| crystal | space group | case | method | remark | result |
|---|---|---|---|---|---|
| monoclinic CsY16Ni14Bi14Te4 | Pm, No. 6 | - | r2SCAN+rVV10 | - | flatness of the equilibrium shape 4.89; share of the equilibrium shape on its main form of face 73 %; mean surface energy of the equilibrium shape 0.48 J/m²; formation energy of a 5 nm particle -0.703 eV per atom |
| tetragonal SrZn2Ga2N4 (strontium zinc gallium nitride) | P4/m, No. 83 | (110) surface, slab: large | the study of adsorption in HSE06+D4 (starting from r2SCAN's structures) | at this coverage | adsorption energy of H by HSE06+D4 -0.51 eV |
| tetragonal Cu2MgGeTe4 | I-4, No. 82 | - | r²SCAN | - | magnetic moment 0.0 μB/atom |
| tetragonal BiCoO4 (bismuth cobalt oxide) | I41md, No. 109 | - | r2SCAN+U | - | volume 12 Å³/atom |
| trigonal Mg5Hf3N2 (magnesium hafnium nitride) | P-3m1, No. 164 | - | r²SCAN | - | calculated band gap 0.0 eV |
| monoclinic CuNO3 | Cc, No. 9 | (11-1) surface | r2SCAN+U+rVV10 | may be polar | surface energy 0.3 J/m2 |
| triclinic LiLu15Ti7WO40 | P1, No. 1 | - | r²SCAN | - | formation energy -3.5 eV/atom |
| RbLiO | P63/mmc | - | HSE06 | - | formation energy -1.2 eV/atom |
| monoclinic La17ScZn17GeSi18 | Pm, No. 6 | - | r²SCAN | - | density 5.65 g/cm³; energy above competing phases 21 meV/atom; cohesive energy 4.11 eV/atom; states at Fermi level 0.55 per eV per atom |
| LiNiCuSi | F-43m | - | r²SCAN | - | volume 11 Å³/atom |
| orthorhombic AlCrTi2Ta2O12 | Cmmm, No. 65 | - | HSE06 | - | density 6.42 g/cm³; energy above competing phases 31 meV/atom |
| monoclinic LiGeSeS | P21, No. 4 | - | r2SCAN+D4 | - | calculated band gap 1.9 eV |
| SrTh2ON2 | I4/mmm | - | r²SCAN | - | volume 17 Å³/atom |
| orthorhombic ordered In0.5Ga0.5S | Cmc21, No. 36 | - | r2SCAN+rVV10 | - | density 4.31 g/cm³; energy above competing phases 17 meV/atom; cohesive energy 3.68 eV/atom |
| La4Rh3 | I-43d | - | r²SCAN | - | magnetic moment 0.0 μB/atom |
| monoclinic Ac3BC2N | P2/m, No. 10 | - | r²SCAN | - | bulk modulus 94 GPa |